Within r2SCAN+rVV10, an isolated GaN(0001) slab of 3 cation planes built from the P6_3mc wurtzite phase (2×2 cell, with 3 × (F⁻ added on the positive face and H⁺ added on the negative face) per 35 Å² cell) (remark: not checked against measurements) is found to have a surface stress along the 6.37 Å cell edge (tensile positive) of 1.14 N/m, a surface stress perpendicular to the 6.37 Å cell edge (tensile positive) of 1.16 N/m and an absolute shear surface stress along the 6.37 Å lattice vector of 0.01 N/m.